DFT results

Calculations on the gas-phase dissociative ionization e⁻ + Mo(NtBu)2Me → Mo(NtBu)2⁺ + CH3 + 2 e⁻ with r2SCAN-D4//ωB97X-D3(BJ) (remark: not checked against measurements) yield an Eth (thermochemical, 0 K) of 8.94 eV.
With PBE0-D3(BJ)//ωB97X-D3(BJ), we obtain for the ionizing collision of an electron with a free SiH3(NH2) molecule producing SiH2(NH2) + H⁺ + 2e (remark: not checked against measurements) an Eth (thermochemical, 0 K) of 17.27 eV.
With B2GP-PLYP-D3(BJ)//ωB97X-D3(BJ), we obtain for the gas-phase dissociative ionization e⁻ + AlMe(OSiMe3) → AlMe⁺ + OSiMe3 + 2 e⁻ (remark: not checked against measurements) an Eth (thermochemical, 0 K) of 12.02 eV.
Calculations on the gas-phase dissociative electron attachment e⁻ + GaEt2Cl → GaEtCl⁻ + C2H5 with CCSD(T)//ωB97X-D3(BJ) (remark: not checked against measurements) yield an Eth (thermochemical, 0 K) of 1.11 eV.
Calculations on dissociative ionization of gaseous AuCl(CO) to AuCl⁺ + CO + 2e⁻ by electron impact with r2SCAN-D4//ωB97X-D3(BJ) (remark: not checked against measurements) yield an Eth (thermochemical, 0 K) of 13.00 eV.
With B2GP-PLYP-D3(BJ)//ωB97X-D3(BJ), we obtain for the gas-phase dissociative electron attachment e⁻ + ZnCl(OPh) → ZnCl + OPh⁻ (remark: not checked against measurements) an Eth (thermochemical, 0 K) of 0.69 eV.
With r2SCAN-D4//ωB97X-D3(BJ), we obtain for the gas-phase ion-pair formation e⁻ + Ir(SiH3)(CO)3 → Ir(CO)3⁻ + SiH3⁺ + e⁻ (remark: not checked against measurements) an Eth (thermochemical, 0 K) of 8.57 eV.
With r2SCAN-D4//ωB97X-D3(BJ), we obtain for the ionizing collision of an electron with a free SnFBr3 molecule producing SnFBr2 + Br⁺ + 2e (remark: not checked against measurements) an Eth (thermochemical, 0 K) of 14.75 eV.
Calculations on the gas-phase ion-pair formation e⁻ + GeF3I → GeF3⁻ + I⁺ + e⁻ with PBE0-D3(BJ)//ωB97X-D3(BJ) (remark: not checked against measurements) yield an Eth (thermochemical, 0 K) of 9.43 eV.
Calculations on the gas-phase ion-pair formation e⁻ + Fe(dmbd)(CO)2 → Fe(dmbd)(CO)⁻ + CO⁺ + e⁻ (dmbd: 2,3-dimethylbutadiene) with r2SCAN-D4//ωB97X-D3(BJ) (remark: not checked against measurements; a ground state's spin is unsure) yield an Eth (thermochemical, 0 K) of 14.47 eV.
Calculations on the ionizing collision of an electron with a free SbHCl molecule producing SbH + Cl⁺ + 2e with r2SCAN-D4//ωB97X-D3(BJ) (remark: not checked against measurements) yield an Eth (thermochemical, 0 K) of 16.20 eV.
Calculations on electron attachment to an isolated SnF2(NH2) molecule with dissociation into neutral SnF2 and the NH2⁻ anion with B2GP-PLYP-D3(BJ)//ωB97X-D3(BJ) (remark: not checked against measurements) yield an Eth (thermochemical, 0 K) of 0.32 eV.
With CCSD(T)//ωB97X-D3(BJ), we obtain for the ionizing collision of an electron with a free GeH2FCl molecule producing GeHFCl + H⁺ + 2e (remark: not checked against measurements) an Eth (thermochemical, 0 K) of 17.15 eV.
With PBE0-D3(BJ)//ωB97X-D3(BJ), we obtain for the gas-phase ion-pair formation e⁻ + Mo(NMe2)4 → Mo(NMe2)3⁺ + NMe2⁻ + e⁻ (remark: not checked against measurements; a ground state's spin is unsure) an Eth (thermochemical, 0 K) of 8.03 eV.
With r2SCAN-D4//ωB97X-D3(BJ), we obtain for the gas-phase dissociative electron attachment e⁻ + IrCp(SMe2) → IrCp⁻ + Me2S (remark: not checked against measurements; a ground state's spin is unsure) an Eth (thermochemical, 0 K) of 1.07 eV.
Calculations on the gas-phase ion-pair formation e⁻ + SnMe(OH)2 → SnMe(OH)⁺ + OH⁻ + e⁻ with ωB97M-V//ωB97X-D3(BJ) (remark: not checked against measurements) yield an Eth (thermochemical, 0 K) of 8.93 eV.
With CCSD(T)//ωB97X-D3(BJ), we obtain for the gas-phase dissociative electron attachment e⁻ + isoprene → CH3C(CH2)CCH2 + H⁻ (parent molecule: 2-methyl-1,3-butadiene) (remark: not checked against measurements) an Eth (thermochemical, 0 K) of 3.63 eV.
With B2GP-PLYP-D3(BJ)//ωB97X-D3(BJ), we obtain for the GeCl3⁺ + OH⁻ channel in the electron-impact ion-pair dissociation of gas-phase GeCl3(OH) (remark: not checked against measurements) an Eth (thermochemical, 0 K) of 10.87 eV.
With r2SCAN-D4//ωB97X-D3(BJ), we obtain for the gas-phase dissociative electron attachment e⁻ + SF4Cl → SF4 + Cl⁻ (remark: not checked against measurements) an Eth (thermochemical, 0 K) of -2.98 eV.
With CCSD(T)//ωB97X-D3(BJ), we obtain for the reaction LaH2(NH2)(g) + e⁻ → LaH(NH2)⁺(g) + H⁻(g) + e⁻ (remark: not checked against measurements) an Eth (thermochemical, 0 K) of 7.38 eV.
Calculations on dissociative electron attachment to gas-phase PCl2Br yielding Br⁻ and PCl2 with B2GP-PLYP-D3(BJ)//ωB97X-D3(BJ) (remark: not checked against measurements) yield an Eth (thermochemical, 0 K) of -0.68 eV.
With B2GP-PLYP-D3(BJ)//ωB97X-D3(BJ), we obtain for the gas-phase dissociative electron attachment e⁻ + RhF5 → RhF4 + F⁻ (remark: not checked against measurements) an Eth (thermochemical, 0 K) of -1.86 eV.
Calculations on the gas-phase dissociative electron attachment e⁻ + Ir(C5Me5)(CO) → Ir(C5Me5)⁻ + CO with PBE0-D3(BJ)//ωB97X-D3(BJ) (remark: not checked against measurements; a ground state's spin is unsure) yield an Eth (thermochemical, 0 K) of 2.26 eV.
Calculations on the gas-phase dissociative ionization e⁻ + Mo(cod)(CO) → Mo(CO)⁺ + cod + 2 e⁻ (cod: 1,5-cyclooctadiene) with PBE0-D3(BJ)//ωB97X-D3(BJ) (remark: not checked against measurements) yield an Eth (thermochemical, 0 K) of 9.26 eV.
Calculations on the gas-phase ion-pair formation e⁻ + FeCp(NH2) → FeCp⁺ + NH2⁻ + e⁻ with ωB97M-V//ωB97X-D3(BJ) (remark: not checked against measurements) yield an Eth (thermochemical, 0 K) of 9.60 eV.
Calculations on the ionizing collision of an electron with a free InHFCl molecule producing InHCl + F⁺ + 2e with B2GP-PLYP-D3(BJ)//ωB97X-D3(BJ) (remark: not checked against measurements) yield an Eth (thermochemical, 0 K) of 22.11 eV.
Calculations on the gas-phase dissociative ionization e⁻ + MoCp2F2 → MoCpF2 + Cp⁺ + 2 e⁻ with r2SCAN-D4//ωB97X-D3(BJ) (remark: not checked against measurements; a ground state's spin is unsure) yield an Eth (thermochemical, 0 K) of 10.65 eV.
Calculations on the reaction SeHF(g) + e⁻ → SeH⁺(g) + F⁻(g) + e⁻ with ωB97M-V//ωB97X-D3(BJ) (remark: not checked against measurements) yield an Eth (thermochemical, 0 K) of 9.70 eV.
With PBE0-D3(BJ)//ωB97X-D3(BJ), we obtain for the gas-phase dissociative ionization e⁻ + GeCl3(OtBu) → GeCl2(OtBu)⁺ + Cl + 2 e⁻ (remark: not checked against measurements) an Eth (thermochemical, 0 K) of 11.51 eV.
With ωB97M-V//ωB97X-D3(BJ), we obtain for the gas-phase dissociative ionization e⁻ + SiCl2(OSiMe3) → SiCl2⁺ + OSiMe3 + 2 e⁻ (remark: not checked against measurements) an Eth (thermochemical, 0 K) of 13.34 eV.
Calculations on the gas-phase ion-pair formation e⁻ + WO2(OH) → WO2⁺ + OH⁻ + e⁻ with B2GP-PLYP-D3(BJ)//ωB97X-D3(BJ) (remark: not checked against measurements) yield an Eth (thermochemical, 0 K) of 12.18 eV.
With ωB97M-V//ωB97X-D3(BJ), we obtain for the gas-phase dissociative electron attachment e⁻ + n-C6H14 → nBu⁻ + C2H5 (parent molecule: hexane) (remark: not checked against measurements) an Eth (thermochemical, 0 K) of 3.75 eV.